Computed values

Crystal; Space group; System; Theory; Remark; Result
1T-hafnium disulphide; -; under 2 GPa; optB88-vdW; -; lowest Γ-point phonon frequency excluding acoustic modes (imaginary reported as negative) 154.7 cm^-1
CoGeSi; P21/m; -; r²SCAN; -; ΔE_f -0.08 eV atom⁻¹
In2Al5As4Bi3; R3m; -; PET-MAD-S 1.6 (machine-learned potential); -; "elastic constant C44 24.45 GPa; Poisson's ratio (Hill) 0.283; v_L (polycrystal) 4.044 km/s; polycrystalline transverse sound velocity 2.225 km/s; Debye temperature from elastic constants 242.5 K"
Hf2RhGa; P4/mmm; -; r²SCAN; -; "electronic DOS in a window of about ±0.2 eV centered on the Fermi energy 0.790 states/eV per atom; Fermi velocity averaged over the Fermi surface 4.237 10⁵ m/s"
MgZn2AsClI2; Pm; -; LDA; -; electron effective mass 0.20 m₀
MnFe2Ni; R-3m; -; MEAM (force field); -; average volume per atom 11.8 Å³ per atom
Mg2NbPd3; P4/mmm; -; GGA-PBEsol; -; average volume per atom 15.5 Å³ per atom
LaPdGa; P-6m2; -; r²SCAN; -; "resistivity–mean free path product in the basal plane 12.56 10⁻¹⁶ Ω m²; out-of-plane (c-axis) ρλ product 11.62 10⁻¹⁶ Ω m²"
MgSnCl6; R-3; -; HSE; -; bulk modulus B 25 GPa
TaNb2Se6H3; Cm; -; rev-vdW-DF2; -; ΔE_f -0.79 eV atom⁻¹
Cs2Ag2TiS4; C222; -; LDA; -; electron effective mass 0.62 m₀
AuLiCuPSe4; I-4; -; r²SCAN+SOC; doubtful; directional harmonic mean hole mass ⟨1/m_h*⟩⁻¹ 0.377 m₀
MnIrTe; F-43m; -; MACE-MPA-0 (machine-learned potential); -; "v_L (polycrystal) 3.954 km/s; polycrystalline transverse sound velocity 1.762 km/s; Debye temperature from elastic constants 220.9 K"
CrC; Fm-3m; +1.6% biaxial strain in the (110) plane; PBEsol+DMFT; -; "maximum dynamically screened moment of a d shell in the paramagnetic state 0.774 μ_B; largest unscreened (instantaneous) d-shell local moment 2.046 μ_B; quasi-particle mass in units of the bare band mass 1.841"
OsHBr6; C2/m; under 4 GPa; r²SCAN+D3(BJ); -; average volume per atom 22.8 Å³ per atom
wurtz-stannite Ag2CdSiS4; -; -; r²SCAN; -; electron effective mass 0.22 m₀
ε-indium monoselenide; P-6m2; uniaxial strain ε = -2% along [0001]; r²SCAN+D3(BJ); -; lowest Γ-point phonon frequency excluding acoustic modes (imaginary reported as negative) 21.07 cm^-1
CsRbMg3SiAs4; P2; strained +4.5% in shear between [010] and [100]; GGA-PBEsol; doubtful; "relative permittivity ε_r (electronic contribution, averaged over directions) 7.575; direction-averaged n(0) 2.752"
RbAuF6; R-3m; lattice fixed to that of CsAuF6; LDA; -; lowest Γ-point phonon frequency excluding acoustic modes (imaginary reported as negative) -49.98 cm^-1
Ba3Bi2; P-3m1; -; HSE; -; calculated E_gap 0.65 eV
Sc2Ga; I4/mmm; -; GGA-PBEsol; -; "⟨ρλ⟩ (orientational average) 16.01 10⁻¹⁶ Ω m²; resistivity–mean free path product in the basal plane 12.90 10⁻¹⁶ Ω m²; Poisson's ratio (Hill) 0.239; v_L (polycrystal) 5.552 km/s; polycrystalline transverse sound velocity 3.251 km/s; Debye temperature from elastic constants 394.5 K"
MnMoN2; P63/mmc; -; optPBE-vdW; not the ground state; net magnetic moment μ 1.23 μB per atom
LaGaSe2; P21; at 1 GPa; PET-OMAD-S (machine-learned potential); without LO-TO splitting; highest phonon wavenumber at q = 0 (without LO–TO splitting) 205 cm^-1
ordered In0.4Al0.6P0.2As0.8; I-4m2; under 4 GPa; GGA-PBEsol; -; average volume per atom 23.0 Å³ per atom